hexagonal Ta3S4 [P6_3/m]
functional: r²SCAN+rVV10
ρ: 8.41 g cm⁻³
formation energy ΔEcp relative to the most competing phases: 31 meV per atom
cohesive energy per atom: 6.49 eV atom⁻¹
density of states at the Fermi level: 0.423 per eV per atom

tetragonal Fe4Pt5 [I4/mmm]
functional: r2SCAN
ρ: 15.57 g cm⁻³
formation energy ΔEcp relative to the most competing phases: 83 meV per atom
cohesive energy per atom: 5.48 eV atom⁻¹
density of states at the Fermi level: 0.77 per eV per atom

trigonal Pb2EuI6 [P-31m]
functional: r²SCAN+rVV10
ρ: 5.73 g cm⁻³
formation energy ΔEcp relative to the most competing phases: 2 meV per atom
cohesive energy per atom: 3.03 eV atom⁻¹

orthorhombic Cs2Zn3F8 [Cmmm]
functional: r2SCAN
ρ: 5.48 g cm⁻³
formation energy ΔEcp relative to the most competing phases: 53 meV per atom
cohesive energy per atom: 3.68 eV atom⁻¹

trigonal Ho3O2Se [P-3m1]
functional: r2SCAN
ρ: 10.12 g cm⁻³
formation energy ΔEcp relative to the most competing phases: 315 meV per atom
density of states at the Fermi level: 0.34 per eV per atom

orthorhombic Cr3B4 [Immm]
functional: r2SCAN
ρ: 5.76 g cm⁻³
formation energy ΔEcp relative to the most competing phases: 10 meV per atom
cohesive energy per atom: 5.39 eV atom⁻¹
density of states at the Fermi level: 0.43 per eV per atom
measured: density = 5.76 g/cm³ (theoretical density)

tetragonal SrSeO4 (strontium selenate) [I4_1/a]
functional: r²SCAN+rVV10
ρ: 4.66 g cm⁻³
formation energy ΔEcp relative to the most competing phases: -139 meV per atom
cohesive energy per atom: 4.58 eV atom⁻¹
measured: SrSeO4 (orthorhombic): density = 4.23 g/cm³

tetragonal Sc2Mg2Hf [I4/mmm]
functional: r2SCAN
ρ: 4.54 g cm⁻³
formation energy ΔEcp relative to the most competing phases: 0 meV per atom
density of states at the Fermi level: 0.73 per eV per atom

hexagonal La3HfBi5 [P6_3/mcm]
functional: r²SCAN+rVV10
ρ: 10.04 g cm⁻³
formation energy ΔEcp relative to the most competing phases: -50 meV per atom
cohesive energy per atom: 4.56 eV atom⁻¹
density of states at the Fermi level: 0.34 per eV per atom

hexagonal Sc2SbTe [P-6m2]
functional: r2SCAN
ρ: 5.43 g cm⁻³
formation energy ΔEcp relative to the most competing phases: -11 meV per atom
cohesive energy per atom: 4.49 eV atom⁻¹
density of states at the Fermi level: 0.46 per eV per atom

hexagonal Zr5Sb3S [P6_3/mcm]
functional: r2SCAN
ρ: 7.50 g cm⁻³
formation energy ΔEcp relative to the most competing phases: -6 meV per atom
cohesive energy per atom: 5.39 eV atom⁻¹
density of states at the Fermi level: 0.50 per eV per atom

tetragonal SrLa2Se4 [I-42d]
functional: r²SCAN+rVV10
ρ: 5.96 g cm⁻³
formation energy ΔEcp relative to the most competing phases: -16 meV per atom
cohesive energy per atom: 5.40 eV atom⁻¹